Simulation summary

According to r2SCAN+rVV10, the reaction Hf(NMe2)4 → C8H23HfN4* + H* (by C-H scission; Hf(NMe2)4 = tetrakis(dimethylamido)hafnium) at a full inhibitor layer of butylphosphonic acid (bound by BuPO3H2 → PC4H10O3* + H*; 3.8 per nm²) on clean C54-TiSi₂(001) (1.57 nm² supercell) (remark: not checked against measurements; an unconfirmed saddle; the slab has a lower form) has an activation energy from the adsorbed state of 1.47 eV.